Computed values

DFT-r2SCAN gives Zr6NiGe2 (space group P-62m) a ΔHf of -0.60 eV atom⁻¹.

DFT-r2SCAN predicts that Cs2PbV2O7 (space group #166) has a ΔHf of -2.33 eV atom⁻¹.

r2SCAN+rVV10 predicts that Cs4I3Br (space group Cmmm) has a ΔHf of -1.82 eV atom⁻¹.

r2SCAN+rVV10 predicts that TlCaPuBr6 (space group #163) has a ΔHf of -1.81 eV atom⁻¹.

DFT-r2SCAN predicts that YAuAl3 (space group I4mm) has a ΔHf of -0.65 eV atom⁻¹.

r2SCAN+rVV10 predicts that C7H5FeNO5 (space group #14) has a ΔHf of -0.61 eV atom⁻¹.

DFT-r2SCAN gives Sc3GaO (space group Cmcm) a ΔHf of -1.65 eV atom⁻¹.

DFT-r2SCAN predicts that Bi2InTaO7 (space group #74) has a ΔHf of -1.99 eV atom⁻¹.

r2SCAN+U gives BaNd2CoO5 (space group #71) a ΔHf of -3.02 eV atom⁻¹.

DFT-r2SCAN predicts that Ce(SH)2Br (space group #11) has a ΔHf of -1.27 eV atom⁻¹.

DFT-r2SCAN gives SrMnIrAs2 (space group #119) a ΔHf of -0.76 eV atom⁻¹.

DFT-r2SCAN gives NbSn5 (space group Pmma) a ΔHf of 0.09 eV atom⁻¹.

DFT-r2SCAN predicts that Na2SmSbS4 (space group #10) has a ΔHf of -1.43 eV atom⁻¹.

r2SCAN+rVV10 gives Ba2I3Br (space group #12) a ΔHf of -2.16 eV atom⁻¹.

DFT-r2SCAN predicts that Ag2PtIn (space group #123) has a ΔHf of -0.22 eV atom⁻¹.

DFT-r2SCAN gives TiNb4Ir5 (space group P4/mmm) a ΔHf of -0.67 eV atom⁻¹.

r2SCAN+rVV10 predicts that C18H17IO3 (space group #4) has a ΔHf of -0.15 eV atom⁻¹.

r2SCAN+rVV10 predicts that cubic perovskite CsCaCl3 has a ΔHf of -2.69 eV atom⁻¹.

r2SCAN+rVV10 predicts that C6H16I2N2Pt (space group #15) has a ΔHf of -0.17 eV atom⁻¹.

DFT-r2SCAN gives TiFeCo6 (space group P4/mmm) a ΔHf of -0.07 eV atom⁻¹.

DFT-r2SCAN predicts that SrCa3Pt4 (space group #123) has a ΔHf of -0.87 eV atom⁻¹.

DFT-r2SCAN gives Ba2GeSi2 (space group #12) a ΔHf of -0.46 eV atom⁻¹.

r2SCAN+rVV10 predicts that Na2CaOsCl8 (space group #10) has a ΔHf of -1.65 eV atom⁻¹.

r2SCAN+rVV10 predicts that Sr9Sb3N2 (space group #164) has a ΔHf of -1.01 eV atom⁻¹.